First-principles data

crystal & symmetry & system & theory & remark & calculated band gap [eV] \\
\hline
ZnMn$_{2}$CrO$_{6}$ & R3 & +1.5% biaxial strain in the (0001) plane & HSE06 & doubtful: the cell's symmetry or starting geometry may have kept it from a lower structure & 0.0 \\